Computed values

Q: What does PBEsol give for the (110) surface plane of Cr4W3V [P4/mmm, No. 123] (film 6.3 angstroms in thickness)?
A: The surface formation energy is 3.6 J/m^2.

Q: What does PBEsol give for the (100) surface plane of RuW2Se4 [P-1, No. 2] (film 13.1 angstroms in thickness)?
A: The surface formation energy is 0.4 J/m^2.

Q: What does SevenNet-l3i5 (machine-learned potential) give for the (11-20) surface plane of AgCsTeCl6 [P312, No. 149] (film 6.9 angstroms in thickness)?
A: The surface formation energy is 0.1 J/m^2.

Q: What does HSE06 give for the (110) surface plane of Sn2InAg [P4/mmm, No. 123] (film 9.3 angstroms in thickness) (remark: doubtful: it includes the strain energy of another functional's geometry)?
A: The surface formation energy is 0.4 J/m^2.

Task: estimate the PBEsol+D3 result for the (001) surface plane of Al2GeO5 [Cmcm, No. 63] (film 9.4 angstroms in thickness) (remark: doubtful: it includes the strain energy of another functional's geometry).
Answer: surface formation energy 1.7 J/m^2

Task: estimate the r2SCAN result for the (010) surface plane of Ag4La5 [C2/m, No. 12] (film 4.0 angstroms in thickness).
Answer: surface formation energy 0.9 J/m^2

Task: estimate the HSE06 result for the (100) surface plane of NaRbO [P4/nmm, No. 129] (film 10.1 angstroms in thickness).
Answer: surface formation energy 0.4 J/m^2

Task: estimate the PET-OMat-S+D3(BJ) (machine-learned potential) result for the (101) surface plane of Rb4SSe [P4/mmm, No. 123] (film 9.0 angstroms in thickness).
Answer: surface formation energy 0.2 J/m^2

Q: What does r2SCAN give for the (11-20) surface plane of CuCoO3 [R-3, No. 148] (film 7.2 angstroms in thickness) (remark: doubtful: the cell isn't fully relaxed)?
A: The surface formation energy is 1.1 J/m^2.

Task: estimate the PET-OMat-S (machine-learned potential) result for the (001) surface of Hf2Nb2C3 [C2/m] (5.3 Å film).
Answer: surface formation energy 2.0 J/m^2

Task: estimate the r2SCAN result for the (10-10) surface of NiAs-type CoS [P63/mmc] (14.3 Å film).
Answer: surface formation energy 0.7 J/m^2

Q: What does PBEsol give for the (100) surface plane of In2Ba3Ge2 [Immm, No. 71] (film 11.2 angstroms in thickness)?
A: The surface formation energy is 0.8 J/m^2.